Computed values

Formula & Space group & Case & Method & Remark & Result \\
\hline
polar orthorhombic HfO2 (space group 29) with cation-site Y at 6.25% and compensating O vacancies on 1.56% of the O sublattice & - & (111) film, εxx = εyy = +2%, single SQS cell (Hf30Y2O63) & r2SCAN+rVV10 & - & mean Born effective charge of Y 3.95 e; mean Born effective charge of Hf 5.17 e; mean Born effective charge of O -2.59 e \\
sphalerite TeZn & - & S-for-Te substitution, using elemental reference phases for the atomic chemical potentials & HSE & not checked against measurements & formation energy with Fermi level in mid gap -0.52 eV; most stable charge with Fermi level in mid gap 0.00 e; formation energy with Fermi level at valence band top (charge 0) -0.52 eV \\
Ir & Fm-3m & unsupported (111) film with a thickness of 1.78 nm, made, slab of 8 atomic layers, ordered O adlayer (7.8 atoms/nm²) on the top surface, 300 K, transport along [1-21] & RPBE on rescaled r2SCAN geometries & not checked against measurements & ballistic conductance per width (Fermi level shifted by -0.2 eV) 33.6 G₀/nm; ballistic conductance per width (Fermi level shifted by -0.1 eV) 33.1 G₀/nm; ballistic conductance per width (Fermi level shifted by +0.1 eV) 32.8 G₀/nm; ballistic conductance per width (Fermi level shifted by +0.2 eV) 32.9 G₀/nm \\
Br-substituted tetragonal WSi2(112) (Si-terminated, one Si → Br, site depth 4.4 Å) & - & - & rev-vdW-DF2 & - & height of Br above the clean surface's top atoms -4.32 Å; displacement of Br from the lattice site 0.09 Å; distance from Br to the nearest W 2.55 Å; distance from Br to the nearest Si 2.73 Å; Bader charge of Br -0.52 e; largest displacement of a host atom 0.30 Å \\
gaseous SiEt(NMe2)2 & - & name: bis(dimethylamido)(ethyl)silicon & binary-encounter-Bethe (BEB) theory on Hartree-Fock orbitals with an ωB97M-V threshold & not checked against measurements & total electron-impact ionization cross section at 8 eV 0.398 Å²; total electron-impact ionization cross section at 10 eV 0.899 Å²; total electron-impact ionization cross section at 12 eV 1.72 Å²; total electron-impact ionization cross section at 15 eV 3.59 Å²; total electron-impact ionization cross section at 20 eV 8.65 Å²; total electron-impact ionization cross section at 30 eV 16.4 Å² \\
gas-phase dissociation Hf(CH2tBu)Cl3 → HfCl3 + CH2tBu & - & - & r2SCAN-D4//ωB97X-D3(BJ) & not checked against measurements & bond dissociation energy at 0 K 3.06 eV \\
CaHg3 & P63/mmc & r2SCAN lattice parameters and atomic positions & r2SCAN + spin-orbit coupling + Boltzmann transport with a constant mean free path & not checked against measurements & transverse orbital magnetoresistance Δρ/ρ (averaged over three axes, with field times mean free path at 100 T nm) 3.4 %; transverse orbital magnetoresistance Δρ/ρ (averaged over three axes, with field times mean free path at 1000 T nm) 66 %; longitudinal orbital magnetoresistance Δρ/ρ (averaged over three axes, with field times mean free path at 100 T nm) 1.7 %; longitudinal orbital magnetoresistance Δρ/ρ (averaged over three axes, with field times mean free path at 1000 T nm) 30 % \\
Ruddlesden-Popper Ba2TiO4 & - & (001) film at -2% biaxial strain, space group I4/mmm, the ideal Ruddlesden-Popper cell's axes a ≤ b & PBEsol on r2SCAN+rVV10 geometries & not checked against measurements & mean Born effective charge of O along a -3.12 e; mean Born effective charge of O along b -3.12 e; mean Born effective charge of O along c -2.60 e \\
rutile TiO2 with 1 Y for Ti and 1 F for O in 8 formula units & - & lowest arrangement found, stress-free, space group Cm & DD-PBE0 on r2SCAN+rVV10 geometries & not checked against measurements & computed band gap 3.59 eV \\
tetragonal (P42/nmc) HfO2:La,F with La at a cation-site fraction of 3.12% and F at an anion-site fraction of 1.56% & - & fully relaxed, single Hf31LaO63F SQS & GGA-PBEsol & the same calculation in r2SCAN+rVV10 missed its lab check & energy relative to the polar Pca21 phase 65.5 meV per formula unit \\
amorphous InGaZnO4 (cooled at 270 K/ps) & - & Zn atom (bonded to 4 O; 3.28 Å from the defect) at an O vacancy (charge +2; the missing O was bonded to 1 In, 1 Ga and 1 Zn; nearest metals In at 2.6 Å, Zn at 2.7 Å, Zn at 2.8 Å, Ga at 2.9 Å and In at 3.1 Å) & r²SCAN & not checked against measurements; a learned potential made the glass; includes a lasting rearrangement of the glass; without the cell's charged background, about 0.2 eV higher per unit of positive charge; with the core hole its sign may differ & initial-state Zn 1s binding-energy shift (relative to its element's mean in the defect-free film) 0.28 eV; initial-state Zn 1s binding-energy shift (relative to the same atom without the defect) 0.21 eV \\
carbon-doped oxide (SiCOH) with two CH3 for every three Si (amorphous Si27C18O45H54 model) & - & one CH4 molecule, bottleneck geometry for a single cell: centre to nearest atom of the empty glass 1.77 Å, shortest guest–glass separation H···H 2.15 Å & transition-state theory on r2SCAN+rVV10 & not checked against measurements; the glass is a bond-switching model; the gas only turns or shifts at the saddle; one of the path's saddles is unconfirmed, so the barrier may be too low; a lower path may be missing; the top is approximate, as no saddle converged; uncertain by an order of magnitude or more; a real film may be far more permeable & log10 of the permeability in mol/(m s Pa) (that cell's, dilute gas, 25 °C) -17.7; log10 of the permeability in mol/(m s Pa) (that cell's, dilute gas, 200 °C) -16.4; log10 of the permeability in mol/(m s Pa) (that cell's, dilute gas, 400 °C) -15.7 \\
the reaction BN* → B* + N* on Al-terminated RuAl(100) & - & - & r2SCAN+rVV10//rev-vdW-DF2 & not checked against measurements & reaction energy (each species adsorbed separately) 1.71 eV \\
a polycrystalline fcc Al interconnect line with a 1 nm nonconducting liner & - & trench twice as deep as wide, 295 K, diffuse walls, grains as long as the conductor is wide & LAK + a Boltzmann-Landauer line model & not checked against measurements; some of the line model's inputs missed their lab checks & resistance per length (8 nm wide trench) 1660 Ω/μm; resistance per length (10 nm wide trench) 779 Ω/μm; resistance per length (15 nm wide trench) 217 Ω/μm; resistance per length (20 nm wide trench) 92.9 Ω/μm; resistance per length (50 nm wide trench) 7.94 Ω/μm; resistance per length (12 nm wide trench) 433 Ω/μm \\
amorphous indium gallium zinc oxide with an atomic ratio of In:Ga:Zn = 4:2:3 & - & H atom (neighbours In at 1.83 Å (which has 5 O), In at 2.09 Å (3 O); nearest O at 2.43 and 2.53 Å) at an O vacancy holding one H (charge -1; as H on metal; the missing O was bonded to 3 In; nearest metals In at 1.4 Å, In at 2.1 Å, In at 2.3 Å, Zn at 2.9 Å and Zn at 3.3 Å) & LAK on r2SCAN geometries & such values missed their lab check, which had only other elements; a learned potential made the glass; it may ionize in a larger cell; metals trap two of the electrons, and in HSE06 such forms are almost never as stable as charge +1 & quadrupole coupling C_Q of ²H 0.053 MHz; field-gradient asymmetry η 0.19 \\
otherwise unpassivated GaN(11-20) surface & - & reaction H2(g) + CH3* → H* + CH4(g) (exchange with a surface group; the molecule's H atom bonds to the surface group's C atom, and the rest of the molecule stays on the surface) at a surface Ga atom, adjacent N-H group, surface supercell of 1.14 nm² & transition-state theory on HSE06-D3(BJ)//r2SCAN+rVV10 & not checked against measurements & log10 of the rate of crossing the barrier in s⁻¹ (from the gas at 1 Torr, per free site, 700 °C) -2.6; log10 of the rate of crossing the barrier in s⁻¹ (from the gas at 1 Torr, per free site, 900 °C) -1.6; log10 of the rate of crossing the barrier in s⁻¹ (from the gas at 1 Torr, per free site, 1100 °C) -0.9 \\
bare Ru(0001) & - & reaction HfCpCl3 → Hf(C5H5)Cl2* + Cl* (HfCpCl3 = trichloro(cyclopentadienyl)hafnium) at a full inhibitor layer of (dimethylamino)trimethylsilane (bound by SiMe3(NMe2) → SiC5H14N* + ½ H2; 1.9 per nm²), less one molecule per cell,, 1.57 nm² cell & rev-vdW-DF2//r2SCAN+rVV10 & not checked against measurements & reaction energy (from the separated reactants to the adsorbed products) -2.38 eV \\
the gas-phase dissociation MoBr(CO)2⁺ → MoBr(CO) + CO⁺ & - & - & ωB97M-V//ωB97X-D3(BJ) & not checked against measurements; a ground state's spin is unsure & dissociation energy at 0 K 7.63 eV \\
gas-phase reaction TaCl4(OEt) → TaHCl4 + MeCHO & - & - & transition-state theory on r2SCAN-D4//PBE0-D3(BJ) & not checked against measurements; the saddle lies below the separated products & log10 of the high-pressure rate constant in s⁻¹ (200 °C) -7.3; log10 of the high-pressure rate constant in s⁻¹ (300 °C) -3.7; log10 of the high-pressure rate constant in s⁻¹ (400 °C) -1.2 \\
isolated neutral Cl–Cu atom pair & - & lowest state found, φ defined by V(r) = (Z_1Z_2e²/4πε_0r)φ(r) & scalar-relativistic r2SCAN & not checked against measurements & screening function (1.1 Å apart) 0.00567; screening function (1.2 Å apart) 0.00370; screening function (1.3 Å apart) 0.00223; screening function (1.4 Å apart) 0.00114; screening function (1.5 Å apart) 0.000352; screening function (1.6 Å apart) -0.000204 \\
the gas-phase reaction HfCp2Cl2 + Si(OH)(NH2)3 → Hf(OSi(NH2)3)CpCl2 + CpH & - & second reactant: a molecular model of a silanol on nitride; surface modeled: silicon nitride & PBE0-D3(BJ)//ωB97X-D3(BJ) & not checked against measurements & reaction enthalpy at 298 K -17.5 kJ/mol \\
gas-phase dissociation SiMe3(SH) → SiMe3 + SH & - & - & r2SCAN-D4//ωB97X-D3(BJ) & not checked against measurements & bond dissociation energy at 0 K 3.87 eV \\
hexagonal BN & - & Mn-for-B substitution & r2SCAN+rVV10 & - & distance from the Mn atom to its nearest neighbour, N (charge +1) 1.77 Å; displacement of the Mn atom from the lattice site (charge +1) 0.99 Å; distance from the Mn atom to its nearest neighbour, N (charge 0) 1.81 Å; displacement of the Mn atom from the lattice site (charge 0) 1.10 Å; distance from the Mn atom to its nearest neighbour, N (charge -1) 1.92 Å; displacement of the Mn atom from the lattice site (charge -1) 1.20 Å \\
3C-CSi & - & O interstitial & HSE & - & distance from the O atom to its nearest neighbour, C (charge 0) 1.40 Å \\
the gas-phase dissociative electron attachment e⁻ + TaF(NH2) → TaF⁻ + NH2 & - & - & B2GP-PLYP-D3(BJ)//ωB97X-D3(BJ) & not checked against measurements; a ground state's spin is unsure; spin-contaminated & thermochemical threshold energy at 0 K 4.02 eV \\
the gas-phase ion-pair formation e⁻ + CH2FCl → CH2Cl⁺ + F⁻ + e⁻ & - & - & r2SCAN-D4//ωB97X-D3(BJ) & not checked against measurements & thermochemical threshold energy at 0 K 10.17 eV \\
clean TiN (100) facet & - & tetrakis(dimethylamido)hafnium adsorbed on a full inhibitor layer of acetic acid (bound by AcOH → C2H3O2* + ½ H2; 5.6 per nm²), less one molecule per cell,, 1.78 nm² periodic slab model & optB88-vdW//r2SCAN+rVV10 & not checked against measurements; its electronic state is in doubt & molecular adsorption energy (negative if bound) -1.41 eV \\
MoSi2 & I4/mmm & C11b structure, in compression along [110], other stresses relaxed & r²SCAN & past the first instability in r2SCAN & shortest Si-Si distance (among the unstrained crystal's neighbours, at the highest stress) 2.31 Å; longest Si-Si distance (among the unstrained crystal's neighbours, at the highest stress) 2.89 Å; shortest Mo-Si distance (among the unstrained crystal's neighbours, at the highest stress) 2.35 Å; longest Mo-Si distance (among the unstrained crystal's neighbours, at the highest stress) 2.81 Å \\
amorphous Ta2O5 with 4.7 OH/nm² & - & bis(ethylcyclopentadienyl)ruthenium adsorbed on a full inhibitor layer of acetylacetone (enol) (bound by Hacac + OH* → C5H7O2* + H2O; 3.1 per nm²), 1.27 nm² periodic slab model & transition-state theory on rev-vdW-DF2//r2SCAN+rVV10 & not checked against measurements; crowded by its periodic images; one patch of a glass that a learned potential made; the slab has a lower form; with estimated vibrations & Arrhenius activation energy of molecular desorption (250 °C) 0.69 eV; log10 of the rate constant of molecular desorption in s⁻¹ (150 °C) 10.0; log10 of the rate constant of molecular desorption in s⁻¹ (250 °C) 11.6; log10 of the rate constant of molecular desorption in s⁻¹ (350 °C) 12.6 \\
CTa & Fm-3m & Ru diffusion by exchange with a vacancy, substitutional on the Ta site, paired with a Ta vacancy, chemical potentials limited by the elemental phases or spontaneous vacancy formation, competing compounds neglected & PBEsol on r2SCAN geometries & the same calculation in r2SCAN missed its lab check; diffusion in real samples may be far faster & activation energy of diffusion with equilibrium vacancies (Ta-rich) 7.96 eV; activation energy of diffusion with equilibrium vacancies (C-rich) 7.53 eV \\
amorphous SiBCN network in which 8% of the atoms are hydrogen (simulation cell Si28B24N54C8H10) & - & reaction B-N + H2 → B-H + H-N of one molecule with one B-N bond, cleaving one typical 1.49 Å bond, attacked B center with 2 N and 1 C ligands, leaving N linked to 1 B and 2 Si, angles to the bond at the leaving atom 104° and 129° & r2SCAN+rVV10 & not checked against measurements; the glass is a bond-switching model; this glass's gap and easiest reactions may be those of defects & energy of the molecule beside the bond before it reacts (relative to the free gas and the empty glass) -0.16 eV \\
diamond cubic Si & Fd-3m & C on Si's site next to Zn on Si's site, charge 0, spin 1, about C3v symmetry, nucleus: Si with 4 Si at 2.36 to 2.37 Å, 3.85 Å from the atom with the most spin, mean of 3 alike & HSE & the isotropic part lacks core polarization & isotropic ²⁹Si hyperfine coupling a -4.34 MHz; axial ²⁹Si hyperfine coupling b (A∥ = a + 2b) -1.65 MHz \\